Computed values

pristine W(110), reaction AlMe2(OiPr) → AlMe(OiPr)* + Me* (AlMe2(OiPr) = isopropoxodimethylaluminium) at a full inhibitor layer of butanethiol (bound by BuSH → C4H9* + S* + ½ H2; 2.7 per nm²), 1.48 nm² cell, gas at 10 Pa by transition-state theory on optB88-vdW//r2SCAN+rVV10 (remark: not checked against measurements; from a constrained structure, not a true saddle; the inhibitors move aside, over an unknown barrier; the top may be a constrained point on the way into the layer; with estimated vibrations) => common logarithm of the forward reaction rate coefficient (per second, from the adsorbed state) at 250 °C 9.1
acidic Al–O hydrolysis (cluster: Al(OH)2(H2O)-OAl(OH)2(H2O), model for: Al2O3, etchant: aq. H3O⁺), 3 further explicit waters, etchant at 1 mol/L, hydrolysis by PBE0-D3(BJ)/SMD//B3LYP-D4 (remark: this method missed its lab check; the metal has fewer neighbors than in many solids, so may react far more easily than its film; the metal may hold too few waters; ωB97M-V's barriers on metals are below measured ones; forms with a further bridge, which can be much lower, were left out) => Gibbs free energy barrier at 25 °C (largest rise from the reactants or any preceding minimum) 49.9 kJ mol⁻¹, log₁₀(k_TST/s⁻¹) per bond (25 °C, [etchant] = 1 M) 4.0
near-interface Si dangling bond with two Si and one Ge back-bonds in the HfO2/SiO2/Si-strained Si0.75Ge0.25(001) stack, 0.4 Å into the Si0.75Ge0.25 from interface 1, the upper (001) face of Si0.75Ge0.25 against SiO2, total charge 0, reaction: Si-H → bare Si + H in a nearby bond by HSE06 + transition-state theory with a kT/h prefactor (remark: one path at one site in one model; this method missed its lab check) => log10 of the ZPE-corrected forward rate constant in s⁻¹ at 125 °C -18.5, log10 of the ZPE-corrected forward rate constant in s⁻¹ at 400 °C -5.4
protonolysis reaction MoCl4 + (CH3)2NNH2 → Mo(CH3N(CH3)NH)Cl3 + HCl in the gas phase by PW6B95-D3(BJ)//ωB97X-D3(BJ) (remark: the same calculation in ωB97M-V missed its lab check on activation energies; the saddle lies below the separated products) => transition-state enthalpy relative to the separated reactants at 298 K for the triplet pathway -27.4 kJ mol⁻¹
gas-phase dissociative electron attachment e⁻ + GePhCl3 → GePhCl2 + Cl⁻ by ωB97M-V//ωB97X-D3(BJ) (remark: not checked against measurements) => thermodynamic threshold energy at 0 K 0.39 eV
gas-phase reaction Ag(OMe) → AgH + HCHO by ωB97M(2)//PBE0-D3(BJ) (remark: not checked against measurements) => 298 K reaction enthalpy 41.2 kJ mol⁻¹
gallium monoarsenide (GaAs) (space group F-43m, No. 216), As-site Bi at the 90° Ga-core Shockley partial, Burgers vector 1/6⟨112⟩, line along ⟨110⟩, glide plane (111), core structure: glide set, with the double-period reconstruction, one defect per 16.0 Å of line by r²SCAN => Bi nearest-neighbour distance at the dislocation core (q = 0) 2.68 Å, q_Löwdin(Bi) at the dislocation core, defect charge q = 0 0.19 e, distance of the lowest-energy site from the dislocation core centre, charge state 0 4.1 Å, Voronoi excess volume, before segregation, of its most favourable core site at charge 0 8.1 %
amorphous SiOCN with 11 at.% H (Si40O40N18C10H14 model), reaction Si-C + H2O → Si-OH + H-C of one molecule with one Si-C bond, at one 1.98 Å bond picked for a low transition state and for a low product, with the attacked Si bonded to 2 O, 1 N and 1 C, and the leaving C to 2 H and 2 Si at angles of 97°, 109° and 140° to the bond by r2SCAN on r2SCAN+rVV10 geometries (remark: barely checked against measurements; the glass is a bond-switching model; probably about 0.2 eV too low, to judge by coupled cluster on molecules) => energy of the activated complex relative to the free gas and the bare glass 0.60 eV, reaction barrier measured from the molecule's most stable state beside the bond 1.08 eV
heterostructure of monolayer PtS2 on polar monolayer α-In2Se3, 2×2 on √3×√3 cells, rotated by 30°, the polar layer strained to fit, as the polar layer's dipole switches from away from PtS2 to toward it by HSE06-D3(BJ) on r2SCAN+rVV10 geometries (remark: not checked against measurements) => energy difference per unit area (final minus initial) 0.95 meV Å⁻², electrostatic potential step change, top minus bottom vacuum 2.709 V
pair of neutral Mn and Bi atoms in vacuum, lowest electronic state found, relative to the separate atoms by scalar-relativistic Hartree-Fock (remark: not checked against measurements) => interaction potential at an internuclear distance of 0.8 Å 494.3 eV, interaction potential at an internuclear distance of 0.9 Å 314.9 eV
a-In-Ga-Zn-O (In:Ga:Zn = 1:2:1) containing an O_i defect, at a site where it rests at charge 0 as a peroxide ion, with O bonded to Zn at 2.08 Å, Ga at 2.17 Å, In at 2.22 Å, and O bonded to Ga at 2.12 Å, In at 2.18 Å by r²SCAN (remark: a learned potential made the glass; not checked against measurements, and a related check on crystals missed; the RPA puts such levels lower in energy; one site in one model) => trap depth Ec − Et (2−/0) 1.11 eV
one Ga atom on a free-standing 1H-WS2 sheet missing one complete WS_6 trigonal prism by RPBE on r2SCAN+rVV10 geometries (remark: the same calculation in r2SCAN+rVV10 missed its lab check; the empty opening is metastable) => depth of the deepest binding site below the free-atom energy (positive if bound) 5.75 eV, energy of the lowest-energy site referenced to the adatom on the pristine sheet -5.45 eV
amorphous InGaZnO4 surface bearing 6.9 OH groups per nm², MoO2Cl2 adsorbed on a full inhibitor layer of aniline (bound by aniline + OH* → C6H6N* + H2O; 4.3 per nm²), less one molecule per cell,, 1.16 nm² cell by transition-state theory on r2SCAN+rVV10 (remark: not checked against measurements; one patch of a glass that a learned potential made; the slab has a lower form; with estimated vibrations) => Arrhenius activation energy Ea,des for desorption of the intact molecule, T = 400 °C 0.97 eV, log10 of the pre-exponential for desorption of the adsorbed molecule without reaction, in s⁻¹, at 400 °C 17.0, common logarithm of k_des in s⁻¹ for the molecularly adsorbed species leaving intact at 250 °C 7.6, common logarithm of k_des in s⁻¹ for the molecularly adsorbed species leaving intact at 400 °C 9.7, common logarithm of k_des in s⁻¹ for the molecularly adsorbed species leaving intact at 550 °C 11.0
barium-doped HfO2 in the polar Pca2_1 phase, Ba on 3.12% of cation sites with compensating V_O on 1.56% of O sites, (111) film at +3% biaxial strain, one quasi-random Hf31BaO63 cell, single domain, axis 1 the long one and 3 along the polarization as counted from fluorite by LDA (remark: not checked against measurements; functionals disagree widely) => piezoelectric strain coefficient d33,f of a clamped thin film, normal to the film plane -0.01 pm/V
HfO2 in the orthorhombic Pbcn structure with 6.25% Ce substitution on the cation sublattice, clamped to the polar phase's (001) plane at -2% biaxial strain, in its own lowest orientation, one quasi-random Hf30Ce2O64 cell by PBEsol (remark: not checked against measurements) => energy above the polar Pca2_1 film 30.1 meV per formula unit
diamond cubic elemental silicon (space group Fd-3m, No. 227), Zn at a substitutional site neighboring N at a substitutional site (Zn_Si–N_Si), in its lowest form at each charge by HSE06 => charge-state -1 relaxation volume, Fermi level pinned to the valence band edge -19.7 Å3, charge-state -1 relaxation volume, Fermi level pinned to the conduction band edge -16.8 Å3, linear strain dependence of the formation energy under in-plane biaxial tension on (001), defect charge -1, Fermi level pinned at the valence band edge 151 meV/%, strain derivative of the defect formation energy for uniaxial stress along [110] (tensile strain positive), charge state -1, EF at the VBM, minimum over defect orientations 49 meV/%, max. dE_f/dε over orientations (uniaxial stress ∥ [110], tensile ε > 0, q = -1, EF = E_VBM) 92 meV/%
pyrrole adsorbed on β-Si3N4(0001) with 6.0 NH2 and 6.0 NH per nm², coverage 0.67 per nm², intact by r2SCAN+rVV10 => closest H···N hydrogen-bonding contact from adsorbate N-H to the acceptor N 2.16 Å, largest change in d(N–H) from the free to the adsorbed molecule 0.011 Å
zinc-blende boron nitride, N on the B site (N_B), in its lowest form at each charge by HSE06 (remark: not checked against measurements) => isotropic elastic dipole in charge state +2 with the Fermi level at the VBM (positive for lattice expansion) -0.3 eV
aqueous conversion of [Zr(C2O4)2(H2O)4] (square antiprismatic, singlet, ligand bound by 4 carboxyl O) to [Zr(C2O4)2(H2O)3] (capped octahedral, singlet, ligand bound by 4 carboxyl O), balanced by liquid water; ligand, in any protonation state: oxalate by LC-ωPBE-D3(BJ)/SMD//B3LYP-D4 with no outer waters (remark: not checked against measurements) => Gibbs energy change under standard-state conditions at 25 °C 6.0 kJ mol⁻¹
amorphous La2Si2O7, reaction Si-O + H2O → Si-OH + H-O of one molecule with one Si-O bond, at one 1.61 Å bond picked for a low transition state, with the attacked Si bonded to 4 O, and the leaving O to 1 Si and 2 La at angles of 115° and 144° to the bond by r2SCAN+rVV10 (remark: not checked against measurements; a learned potential made the glass; other bonds change too; the search is unsure in glasses with a metal) => pre-reactive complex energy relative to the separated reactants (free molecule and empty glass) -0.48 eV
cobalt disilicide (CoSi2) (space group Fm-3m, No. 225), free-standing (111) nanofilm (thickness 1.23 nm), 12 atomic layers, both faces Si-terminated and cut 0.77 Å above the next Co layer, with 8.2 Cl atoms/nm² adsorbed in an ordered layer on the top face, 300 K, current along [1-21] by PBEsol on rescaled r2SCAN geometries (remark: not checked against measurements) => ballistic-limit G/W 11.0 G₀/nm, area-normalized ballistic conductance 0.693 ×10¹⁵ S/m², ballistic G/A as a fraction of the bulk value 0.846, conductivity relative to bulk at the same constant relaxation time 0.661, ballistic conductance relative to the clean film along the same crystal direction 0.811
slab model of the monoclinic HfO2 (-101) surface (P21/c, free-standing, 8 cation layers), with 1 NH3 taken up on each face per 35 Å² cell by PBEsol on r2SCAN+rVV10 geometries (remark: not checked against measurements; sensitive to the arrangement of H) => absolute difference in E_vac between the top and bottom surfaces 0.70 eV
aqueous oxidation of the Si-Ge bond of SiH-Ge at a corner of a ten-atom cage cut from silicon and capped with H, as on a (111) face, with Si elsewhere (a cluster model of SiGe) by H2O2, 3 further explicit waters, etchant at 1 mol/L, multistep oxidation by PBE0-D3(BJ)/SMD//B3LYP-D4 (remark: this method missed its lab check; ωB97M-V's barriers for Ge and SiGe are far above those from measured etch rates) => Gibbs free energy barrier at 25 °C (largest rise from the reactants or any preceding minimum) 123.2 kJ mol⁻¹, log₁₀(k_TST/s⁻¹) per bond (25 °C, [etchant] = 1 M) -8.8
rutile-phase TiO2 containing 2 Sc in place of Ti and 1 vacant O site per 8 formula units, lowest arrangement found, (101) film clamped to the lattice of SnO2, space group P1, the ideal rutile cell's axes, single domain at 0 K and fixed strain by r2SCAN+rVV10 with PBEsol's Born charges and ε∞ (remark: this method missed its lab check; undoped rutile TiO2 comes out much too soft) => mean zero-frequency dielectric permittivity ε(0) 51.1, static dielectric constant εs normal to the film plane 39.3, static dielectric tensor component εaa 55.7, static dielectric constant along b 55.9, static k value in the c direction 41.7
a-InGaZnO (In:Ga:Zn = 4:2:3), Zn atom (bonded to 4 O; 2.47 Å from the defect) at interstitial H (charge -1; as a hydroxyl; nearest metals Ga at 2.3 Å, Zn at 2.5 Å, Zn at 2.5 Å, Zn at 2.5 Å and Ga at 2.6 Å) by r²SCAN (remark: such values missed their lab check; a learned potential made the glass; it may ionize in a larger cell; metals trap two of the electrons, and in HSE06 such forms are almost never as stable as charge +1) => C_Q(⁶⁷Zn) -16.1 MHz, η (EFG) 0.38
normal Hf-O bond near the interface of a-HfO2 on a-InGaZn4O7, 0.9 Å into the amorphous HfO2 from interface 1, total charge 0, reaction: Hf-O + H2 → Hf-H + H-O by RPBE (remark: one path at one site in one model; an end point may not be fully relaxed; the path dips below its start; not checked against measurements) => energy of the final state relative to the initial state -0.21 eV
e + ClNO → O + NCl+ + 2e (dissociative ionization, gas phase) by PBE0-D3(BJ)//ωB97X-D3(BJ) (remark: not checked against measurements) => thermodynamic threshold energy at 0 K 16.18 eV
gas-phase dissociative ionization e⁻ + Ta(NtBu)H3 → TaH3 + NtBu⁺ (rearranged) + 2 e⁻ by CCSD(T)//ωB97X-D3(BJ) (remark: not checked against measurements) => thermodynamic threshold energy at 0 K 12.97 eV
the gas-phase reaction chd → cyclo[CH2CHCHCHCHCH] + H, chd: 1,3-cyclohexadiene by a collision-limit estimate on ωB97M-V//PBE0-D3(BJ) with Lindemann falloff (remark: not checked against measurements) => upper-limit log10 k (k in s⁻¹) at 300 °C with 100 Pa of N2 as bath gas -11.9
gas-phase reaction Al(CH3CH(CH2)CH3)2(CH3) → Al(CH3CH(CH2)CH3)2 + CH3 by r2SCAN-D4//PBE0-D3(BJ) (remark: not checked against measurements) => ΔHr(T = 298 K) 320.3 kJ mol⁻¹
bixbyite diindium trioxide, N in an interstitial position (N_i), charge +1, C1 symmetry, atom: the defect's N, with 1 O and 3 In as neighbours by r²SCAN => Einstein wavenumber ν̃_E in the stiffest direction with the remaining atoms held fixed 1077 cm-1, Einstein wavenumber along the intermediate principal axis (all other atoms fixed) 421 cm-1, Einstein wavenumber along the softest principal axis (all other atoms fixed) 270 cm-1
OH-terminated α-cristobalite SiO2(101) bearing 4.9 single Si–OH groups per square nanometer, adsorbed product of the step Hf-O-H* + ZrCl4 → Hf-O-ZrCl3* + HCl (earlier: HfCl4 binds at O-H and loses Cl as HCl, then H2O replaces the grafted group's Cl with OH, releasing HCl (three times)), coverage 0.61 per nm² by r2SCAN on r2SCAN+rVV10 geometries (remark: the product may have lower forms) => vacuum-level shift upon adsorption (vs. the adsorbate-free surface) -0.02 eV